Calculated properties

Q: What does r2SCAN+rVV10 give for TiRuBr6 in P-31m?
A: The unit-cell parameter a is 6.473 angstrom, the length of lattice vector c is 5.985 angstrom, the ρ is 4.804 g/cc, the average nearest-neighbor distance ⟨dNN⟩ is 2.517 angstrom, the d_min(Ru–first shell) is 2.516 angstrom and the maximum distance from Ru to its first-shell neighbors is 2.516 angstrom.

Task: estimate the HSE06+D3 result for CS14 in R-3m.
Answer: unit-cell parameter a 11.05 angstrom, length of lattice vector c 11.87 angstrom, ρ 1.829 g/cc, average nearest-neighbor distance ⟨dNN⟩ 1.939 angstrom, d_min(C–first shell) 1.542 angstrom and maximum distance from C to its first-shell neighbors 1.542 angstrom
Measurements on CS14 (R-3m) find a = 10.668, c = 11.551 Å (rhombohedral, single crystal, X-ray diffraction).

Task: estimate the r2SCAN+D3(BJ) result for HfSTe in Aem2.
Answer: unit-cell parameter a 12.99 angstrom, lattice parameter b 3.800 angstrom, length of lattice vector c 6.554 angstrom, ρ 6.940 g/cc, average nearest-neighbor distance ⟨dNN⟩ 2.647 angstrom and d_min(Hf–first shell) 2.531 angstrom

Q: What does r2SCAN meta-GGA give for AgIn8 in I4/mmm (at 2 GPa)?
A: The unit-cell parameter a is 9.801 angstrom, the length of lattice vector c is 4.495 angstrom, the ρ is 7.895 g/cc, the average nearest-neighbor distance ⟨dNN⟩ is 3.165 angstrom, the d_min(In–first shell) is 3.139 angstrom and the maximum distance from In to its first-shell neighbors is 3.386 angstrom.

Q: What does r2SCAN+D3(BJ) give for 2H-TaSe2 in P63/mmc?
A: The unit-cell parameter a is 3.447 angstrom, the length of lattice vector c is 12.98 angstrom, the ρ is 8.428 g/cc, the average nearest-neighbor distance ⟨dNN⟩ is 2.591 angstrom, the d_min(Se–first shell) is 2.591 angstrom and the maximum distance from Se to its first-shell neighbors is 2.591 angstrom.
As measured, it has a = 3.436 Å (2H (C27)) and a density of 8.66 g/cm³ (2H).

Q: What does r2SCAN meta-GGA give for TaPt2Ni in I4/mmm?
A: The unit-cell parameter a is 3.859 angstrom, the length of lattice vector c is 7.800 angstrom, the ρ is 18.01 g/cc, the average nearest-neighbor distance ⟨dNN⟩ is 2.728 angstrom, the d_min(Ni–first shell) is 2.728 angstrom and the maximum distance from Ni to its first-shell neighbors is 2.743 angstrom.

Q: What does rev-vdW-DF2 give for SnS in P4/nmm (initial structure: P4/nmm)?
A: The unit-cell parameter a is 4.910 angstrom, the length of lattice vector c is 4.209 angstrom, the ρ is 4.934 g/cc, the average nearest-neighbor distance ⟨dNN⟩ is 2.749 angstrom and the minimum pair distance r_min around Sn sites is 2.749 angstrom.
Experimentally, SnS (herzenbergite, Pnma) has a density of 5.22 g/cm³.

Task: estimate the HSE06 hybrid DFT result for chalcopyrite ZnGeAs2.
Answer: unit-cell parameter a 5.694 angstrom, length of lattice vector c 11.21 angstrom, ρ 5.261 g/cc, average nearest-neighbor distance ⟨dNN⟩ 2.446 angstrom, d_min(As–first shell) 2.440 angstrom and maximum distance from As to its first-shell neighbors 2.466 angstrom
As measured, it has a = 5.672, c = 11.153 Å (chalcopyrite, 298 K) and a density of 5.26 g/cm³ (298 K, pycnometry).

Task: estimate the HSE06+D3 result for C6H12S2 in P-1 (P = 0.5 GPa).
Answer: unit-cell parameter a 4.473 angstrom, lattice parameter b 9.263 angstrom, length of lattice vector c 10.20 angstrom, ρ 1.272 g/cc, average nearest-neighbor distance ⟨dNN⟩ 1.170 angstrom and d_min(S–first shell) 1.634 angstrom

Q: What does r2SCAN meta-GGA give for BaCoGa6 in P4/mmm (P = 15 GPa)?
A: The unit-cell parameter a is 4.094 angstrom, the length of lattice vector c is 7.875 angstrom, the ρ is 7.732 g/cc, the average nearest-neighbor distance ⟨dNN⟩ is 2.500 angstrom, the d_min(Co–first shell) is 2.400 angstrom and the maximum distance from Co to its first-shell neighbors is 2.400 angstrom.

Task: estimate the HSE06 hybrid DFT result for K3TaSeTe3 in R3m (uniaxial strain ∥ [0001]: -1%).
Answer: unit-cell parameter a 12.34 angstrom, length of lattice vector c 7.024 angstrom, ρ 4.085 g/cc, average nearest-neighbor distance ⟨dNN⟩ 2.810 angstrom, d_min(Se–first shell) 2.356 angstrom and maximum distance from Se to its first-shell neighbors 2.356 angstrom

Task: estimate the r2SCAN meta-GGA result for Ba2RuFeO6 in Fm-3m (+1.5% uniaxial strain along [111]).
Answer: unit-cell parameter a 8.056 angstrom, ρ 6.703 g/cc, average nearest-neighbor distance ⟨dNN⟩ 2.159 angstrom, d_min(Ba–first shell) 2.831 angstrom, maximum distance from Ba to its first-shell neighbors 2.868 angstrom and average strain perpendicular to the loading direction -0.356 %

Task: estimate the r2SCAN meta-GGA result for In3Al4AsBi6 in R3m (+1.6% uniaxial strain along [0001]).
Answer: unit-cell parameter a 4.536 angstrom, length of lattice vector c 79.45 angstrom, ρ 6.267 g/cc, average nearest-neighbor distance ⟨dNN⟩ 2.770 angstrom, d_min(Al–first shell) 2.771 angstrom and maximum distance from Al to its first-shell neighbors 2.785 angstrom

Task: estimate the r2SCAN meta-GGA result for CdSiSbAs in I212121.
Answer: unit-cell parameter a 6.071 angstrom, lattice parameter b 6.205 angstrom, length of lattice vector c 11.51 angstrom, ρ 5.167 g/cc and average nearest-neighbor distance ⟨dNN⟩ 2.515 angstrom

Task: estimate the r2SCAN meta-GGA result for CuAu3Ag2In4Sn2 in Fmm2.
Answer: unit-cell parameter a 9.072 angstrom, lattice parameter b 9.297 angstrom, length of lattice vector c 12.73 angstrom, ρ 9.692 g/cc and average nearest-neighbor distance ⟨dNN⟩ 2.726 angstrom

Task: estimate the r2SCAN meta-GGA result for Mn5B3 in I4/mcm.
Answer: unit-cell parameter a 5.373 angstrom, length of lattice vector c 10.10 angstrom, ρ 6.992 g/cc and average nearest-neighbor distance ⟨dNN⟩ 2.079 angstrom

Q: What does r2SCAN meta-GGA give for Ga3PAsSb in P3m1?
A: The unit-cell parameter a is 4.070 angstrom, the length of lattice vector c is 39.93 angstrom, the ρ is 5.066 g/cc, the average nearest-neighbor distance ⟨dNN⟩ is 2.440 angstrom, the d_min(Ga–first shell) is 2.351 angstrom and the maximum distance from Ga to its first-shell neighbors is 2.651 angstrom.

Task: estimate the r2SCAN meta-GGA result for Y3Tl in Pm-3m (-1.5% isotropic strain within the (111) plane).
Answer: unit-cell parameter a 4.827 angstrom, ρ 6.959 g/cc, average nearest-neighbor distance ⟨dNN⟩ 3.383 angstrom, d_min(Y–first shell) 3.383 angstrom, maximum distance from Y to its first-shell neighbors 3.443 angstrom and εzz (z normal to the (111) plane) 1.081 %

Q: What does r2SCAN+rVV10 give for CO2 phase I?
A: The unit-cell parameter a is 5.403 angstrom, the ρ is 1.854 g/cc, the average nearest-neighbor distance ⟨dNN⟩ is 1.167 angstrom and the minimum pair distance r_min around C sites is 1.167 angstrom.
Experimentally, it has a = 5.63 Å (C2 type) and a density of 1.6 g/cm³ (solid).

Q: What does DFT (PBEsol) give for RuNi2Pt2Pd in P4/mmm (-1% isotropic strain within the (001) plane)?
A: The unit-cell parameter a is 2.664 angstrom, the length of lattice vector c is 11.06 angstrom, the ρ is 15.14 g/cc, the average nearest-neighbor distance ⟨dNN⟩ is 2.614 angstrom, the d_min(Ru–first shell) is 2.664 angstrom and the maximum distance from Ru to its first-shell neighbors is 2.695 angstrom.

Task: estimate the r2SCAN meta-GGA result for AuIn in Pnma (uniaxial strain ∥ [100]: +1.2%).
Answer: unit-cell parameter a 6.939 angstrom, lattice parameter b 3.942 angstrom, length of lattice vector c 6.239 angstrom, ρ 12.13 g/cc, average nearest-neighbor distance ⟨dNN⟩ 2.814 angstrom and d_min(Au–first shell) 2.814 angstrom

Task: estimate the r2SCAN meta-GGA result for bcc Sn in Im-3m (P = 1.5 GPa).
Answer: unit-cell parameter a 3.739 angstrom, ρ 7.544 g/cc, average nearest-neighbor distance ⟨dNN⟩ 3.238 angstrom, d_min(Sn–first shell) 3.238 angstrom, maximum distance from Sn to its first-shell neighbors 3.238 angstrom and relative change in volume ΔV/V0 -2.750 %
When Sn (white tin, I41/amd) at ambient pressure is measured, the density is 7.29 g/cm³ (288 K).

Q: What does r2SCAN meta-GGA give for VTiSi4 in F222 (-1.5% isotropic strain within the (001) plane)?
A: The unit-cell parameter a is 4.592 angstrom, the lattice parameter b is 7.963 angstrom, the length of lattice vector c is 8.458 angstrom, the ρ is 4.535 g/cc, the average nearest-neighbor distance ⟨dNN⟩ is 2.485 angstrom and the d_min(V–first shell) is 2.509 angstrom.

Task: estimate the r2SCAN+D3(BJ) result for C28H14O6 in P21/c.
Answer: unit-cell parameter a 7.141 angstrom, lattice parameter b 7.623 angstrom, length of lattice vector c 17.43 angstrom, ρ 1.594 g/cc, average nearest-neighbor distance ⟨dNN⟩ 1.180 angstrom and lattice angle β of the conventional cell 101.5 °